Computed values

We ran optB86b-vdW on r²SCAN geometries on dissolved Hf in ZrN in Fm-3m (rich limits set by the pure elements or spontaneous vacancies, ignoring other compounds) (remark: the same calculation in r2SCAN missed its lab check) and found that its equilibrium Ea for Zr-vacancy-assisted diffusion from the ground-state site, Zr-rich is 7.35 eV and its equilibrium activation energy Q for diffusion via Zr vacancies in the N-rich limit, measured from its lowest-energy site is 4.53 eV.